First-principles data

Formula & Space group & System & Method & Mean Li 1s BE (with core hole) [eV] & Maximum Li 1s BE difference between sites [eV] \\
\hline
CdLi2Ge & #216 & element: Li & r2SCAN, with a core hole & 56.07 & 0.30 \\